[GGA-PBEsol] SnSi3C4 (space group P-43m), at 12 GPa (remark: without LO-TO splitting): maximum zone-center phonon frequency (no LO-TO splitting) = 828 1/cm
[LDA] rhodium aluminide (space group P3m1, No. 156): density of states N(E) averaged over approximately E_F ± 0.2 eV = 0.608 states/eV per atom
[RPBE] BiFe₂LaO₆ (space group R32, No. 155) (remark: doubtful: it includes the strain energy of another functional's geometry): E_f = -1.73 eV per atom
[GGA-PBEsol] GaB2N2As (space group P3m1), at 5 GPa: density of states N(E) averaged over approximately E_F ± 0.2 eV = 0.060 states/eV per atom